r²SCAN gives W2Rh3Pt3 [No. 6] a mean atoms-in-molecules (AIM) basin volume for W of 12.8 Å3, a mean atoms-in-molecules (AIM) basin volume for Rh of 14.2 Å3 and a mean atoms-in-molecules (AIM) basin volume for Pt of 16.3 Å3.

r2SCAN+rVV10 gives MgN2I2 [No. 12] an average net Bader charge per Mg atom of 1.68 e, an average net Bader charge per N atom of -0.01 e and an average net Bader charge per I atom of -0.83 e.

r2SCAN + SOC predicts that Pb3Al2F12 [No. 14] has a spin-orbit-induced spin splitting in the valence band of 0.00 meV, a linear spin-splitting coefficient for holes of 0.00 eV Å, a CB spin splitting of 0.00 meV and a conduction-band spin-splitting constant α of 0.00 eV Å.

r²SCAN gives Sr2Ti7O16 [No. 148] a B/G ratio of 2.26, a vl of 8.34 km s⁻¹, a transverse speed of sound of 4.40 km s⁻¹, an average sound velocity of 4.92 km s⁻¹, a Debye temperature of 665 K and a minimal lattice thermal conductivity (k_min) of 2.0 W/m-K.

r2SCAN+rVV10 gives Ag2TeSeS2 [No. 36] an electron effective mass along c of 0.76 m₀, a conduction-band effective mass along a of 1.4 m₀ and an electron effective mass along the b axis of 1.4 m₀.

r2SCAN+rVV10 predicts that NaUBr4 [C2/m] has an in-plane electron effective mass of 1.3 m₀, an electron DOS mass mde of 1.1 m₀, a CB effective density of states at 300 K of 3e+19 cm⁻³, an energy difference from the first conduction band to the next with the same spin of 0.58 eV, an energy of the opposite-spin conduction band minimum above the CBM of 0.66 eV and a mh of 7.9 m₀.

r2SCAN+rVV10 predicts that C8H14N4O4S2Zn [No. 15] has an average net Bader charge per Zn atom of 1.14 e, an average net Bader charge per C atom of 0.77 e, an average net Bader charge per O atom of -1.26 e, an average net Bader charge per N atom of -1.31 e, an average net Bader charge per H atom of 0.25 e and an average net Bader charge per S atom of -0.23 e.

r²SCAN gives LaTiMnGe2 [No. 119] a fractional change in magnetic moment per fractional change in volume of 0.77 and a B of 85.7 GPa.

r²SCAN gives Mg4Pd2Ga3 [C2/m] a g(EF) of 0.26 per eV per atom.

r2SCAN+U predicts that AgCu6VMo5O24 [No. 1] has a magnetic moment of 0.05 μB per atom.

r2SCAN+rVV10 predicts that C2H4K2N8O2 [No. 14] has a calculated direct band gap of 4.68 eV.

r2SCAN + SOC gives TiPdCuAu [No. 119] an orbital magnetic moment of titanium with spins along c of -0.010 μB, an orbital magnetic moment of palladium with spins along c of 0.006 μB, an orbital magnetic moment of copper with spins along c of 0.004 μB, an orbital magnetic moment of gold with spins along c of 0.005 μB, a Ti orbital moment for magnetization along the a axis of 0.003 μB and a Pd orbital moment for magnetization along the a axis of 0.005 μB.